Computed values

Task: estimate the RPBE ΔSCF on r2SCAN+rVV10 geometries result for a surface Mo atom (bonded to 10 Mo, and to 2 F of the adsorbate; level with the adsorbate-free surface's top heavy atom; one of 2 alike) beside the adsorbed product of the step WF4* → WF3* + F* (earlier: WF6 dissociates at its bond to F, then the fragment gives F to the face) on bare (110)-oriented molybdenum surface (at a coverage of 0.89/nm²) (remark: its lab check passed, but had no case like this; the product may have lower forms).
Answer: core-level Mo 3d5/2 binding energy (from the Fermi level, calibrated to one measured line) 227.97 eV and core-level Mo 3d5/2 binding-energy shift (relative to the substrate's own line) 0.07 eV

Task: estimate the r2SCAN+rVV10 result for a free-standing (011) slab of polar orthorhombic (Pca21) HfO$_2$ with 12 cation layers (c-axis polarization, 1×2 surface periodicity, positive face gaining and negative face losing 1 O²⁻ per 74 Å²) (remark: not checked against measurements; the k-mesh can miss a band edge).
Answer: electron affinity (from the bulk band edge, polarization's positive face) 1.44 eV and electron affinity (from the bulk band edge, polarization's negative face) 1.46 eV

Task: estimate the HSE06 result for interstitial N in HfZrO$_4$ [Pc] (polar orthorhombic phase, Hf and Zr in alternate (001) planes, charge -2, spin 1/2, about C1 symmetry, nucleus: Zr with 7 O at 2.08 to 2.49 Å and 1 N at 2.27 Å, 2.27 Å from the atom with the most spin) (remark: this charge is never the stable one; the isotropic part is numerically unsure by about 3 MHz; the isotropic part lacks core polarization).
Answer: principal ⁹¹Zr hyperfine value (smallest in size) 6.39 MHz, principal ⁹¹Zr hyperfine value (middle in size) 11.5 MHz and principal ⁹¹Zr hyperfine value (largest in size) 12.2 MHz

Q: What does rev-vdW-DF2 give for a parallel bilayer of WSe2 sliding from AbA BcB to AbA CaC stacking (under a vertical pressure of 8 GPa, sites lettered from the bottom, anions in capitals) (remark: not checked against measurements)?
A: The lattice constant (fixed at the lone layer's) is 3.299 Å, the change in the electrostatic potential step (vacuum above minus below) is 259.2 mV, the switchable 2D polarization (half the magnitude of the change in the vertical dipole per area) is 1.148 pC/m, the 2D elastic constant C11 of one layer is 124.9 N/m and the 2D elastic constant C12 of one layer is 22.6 N/m.

Q: What does LAK ΔSCF on r2SCAN geometries give for a Ga atom (neighbours O at 1.82, 1.85, 1.86 and 1.90 Å; nearest metal In at 3.00 Å) in amorphous In-Ga oxide (In:Ga = 1:1) (defect-free, quenched sample 4) (remark: not checked against measurements; a learned potential made the glass)?
A: The core-level Ga 2p binding-energy shift (relative to its element's mean in the defect-free film) is 0.30 eV.

Q: What does transition-state theory on RPBE//r2SCAN+rVV10 give for the reaction O-SiMe2(NMe2)* + H2 → O-SiHMe2* + HNMe2 (co-reactant's ligand exchange; following O-H* + SiMe2(NMe2)2 → O-SiMe2(NMe2)* + HNMe2; the grafted Si is bonded to one O of the surface) on SiO$_2$(101) surface (α-cristobalite) bearing 4.9 OH/nm² as single silanols (cell cross-section 1.63 nm² parallel to the surface) (remark: r2SCAN+rVV10 missed its lab check on barriers)?
A: The log10 of the rate of crossing the barrier in s⁻¹ (from the gas at 1 Torr, per free site, 100 °C) is -25.7, the log10 of the rate of crossing the barrier in s⁻¹ (from the gas at 1 Torr, per free site, 200 °C) is -19.5, the log10 of the rate of crossing the barrier in s⁻¹ (from the gas at 1 Torr, per free site, 300 °C) is -15.5 and the log10 of the rate of crossing the barrier in s⁻¹ (from the gas at 1 Torr, per free site, 400 °C) is -12.6.

Q: What does PBE0-D3(BJ)//ωB97X-D3(BJ) give for the gas-phase dissociative electron attachment e⁻ + Ru(OAc)3 → Ru(OAc)2⁻ + OAc (remark: not checked against measurements)?
A: The thermochemical threshold energy at 0 K is 2.19 eV.

Task: estimate the RPBE result for Ge on Pt's site in Pt [Fm-3m] (remark: the same calculation in PBEsol missed its lab check).
Answer: isotropic principal value of the elastic dipole (positive if it expands the crystal) -0.4 eV

Task: estimate the rev-vdW-DF2 result for cyclo[CH(O)CHCHCHCHCHCHCH]* + * → cyclo[CHCHCHCHCHCHCHCH]* + O* over Cu(111) (remark: not checked against measurements).
Answer: reaction energy (each species adsorbed separately) -0.63 eV

Q: What does HSE06 give for a Ga dopant on a Sn site in rutile SnO$_2$ [P4$_2$/mnm] (μ$_i$ = μ$_i$(pure element) for every species) (remark: not checked against measurements)?
A: The formation energy with Fermi level in mid gap is 1.44 eV, the most stable charge with Fermi level in mid gap is -1 e, the formation energy with Fermi level at valence band top (charge +1) is 1.68 eV, the formation energy with Fermi level at valence band top (charge 0) is 2.17 eV and the formation energy with Fermi level at valence band top (charge -1) is 2.87 eV.

Q: What does TASK on r2SCAN geometries give for c-Ge (Fd-3m) at a substitutional In doping level of 6.8×10²⁰ cm⁻³ (atomic fraction 1.56%) (periodic arrangement of neutral dopant atoms, undoped bulk r2SCAN cell dimensions, without spin-orbit coupling, E$_{CBM}$ evaluated at L) (remark: the same calculation in HSE06 missed its lab check)?
A: The rise of the absorption edge (undoped host with as many holes in rigid bands) is 0.671 eV, the optical effective mass (undoped host with as many holes in rigid bands) is 0.267 m_e and the unscreened plasma energy (undoped host with as many holes in rigid bands) is 1.88 eV.

Task: estimate the r2SCAN + Boltzmann transport (3- and 4-phonon and isotope scattering) result for monoclinic Ga$_2$O$_3$ (RTA, 300 K).
Answer: phonon mean free path (below which 10% of the heat is carried) 5.8 nm, phonon mean free path (below which 50% of the heat is carried) 75 nm and phonon mean free path (below which 90% of the heat is carried) 950 nm

Q: What does r²SCAN give for an O atom (bonded to 2 In and 1 Zn; to 2 In and 2 Zn without the defect; 3.76 Å from the defect) at interstitial H (charge -1; as a hydroxyl; nearest metals Zn at 2.4 Å, Zn at 2.4 Å, Ga at 2.7 Å, In at 3.0 Å and Zn at 3.4 Å) in amorphous InGaZnO4 of low density (5.24 g/cm³) (remark: such values missed their lab check; a learned potential made the glass; metals trap two of the electrons, and in HSE06 such forms are almost never as stable as charge +1; includes a lasting rearrangement of the glass)?
A: The quadrupole coupling C_Q of ¹⁷O is 5.29 MHz and the field-gradient asymmetry η is 0.47.

Q: What does r2SCAN-D4/SMD//B3LYP-D4 give for the aqueous cleavage of the Si-N bond of Si(NH2)2F-NHSiH3 (a cluster model of silicon nitride) by water (helped by HF) (3 further explicit waters, etchant at 1 mol/L, associative path) (remark: this method missed its lab check; ωB97M-V's Si-N barriers are far below those from measured etch rates)?
A: The Gibbs energy barrier at 25 °C (largest rise from the reactants or any minimum reached first) is 25.4 kJ/mol and the log10 of the Eyring rate per bond in s⁻¹ (25 °C, 1 mol/L of etchant) is 8.3.

Q: What does transition-state theory on r2SCAN+rVV10 give for the reaction Si-H + NH3 → Si-NH2 + H2 of one molecule with one Si-H bond in amorphous hydrogenated silicon carbide (a-SiC:H) containing 42 at.% hydrogen (Si$_{40}$C$_{44}$H$_{60}$ model) (single site chosen for low TS energy, bond length: 1.49 Å, attacked Si coordination: 1 H + 3 C, leaving H coordination: 1 Si) (remark: not checked against measurements; the glass is a bond-switching model; may be several orders of magnitude too high; the highest of 2 saddles; rough, as the saddle's unstable mode wasn't resolved; no tunnelling or back reaction)?
A: The log10 of the rate constant in s⁻¹ (once the molecule is beside the bond, 25 °C) is -13.0 and the log10 of the rate per bond in s⁻¹ (in equilibrium with the gas at 1 bar, 25 °C) is -13.9.

Task: estimate the LAK on r2SCAN geometries result for an O atom (bonded to 3 In and 1 Ga; 2.69 Å from the defect) at an O vacancy holding one H (charge +1; as H on metal; the missing O was bonded to 1 In and 2 Ga; nearest metals Ga at 1.8 Å, Ga at 2.2 Å, In at 2.3 Å, In at 3.2 Å and Ga at 3.2 Å) in amorphous In-Ga-O with In:Ga = 3:1 (remark: such values missed their lab check; a learned potential made the glass).
Answer: quadrupole coupling C_Q of ¹⁷O -2.84 MHz